Within DFT (PBEsol), CsHgBrCl2 (space group P21/m, monoclinic) is found to have an aggregate shear-wave velocity VS of 0.879 km s⁻¹ and a ΘD (elastic) of 88.26 K.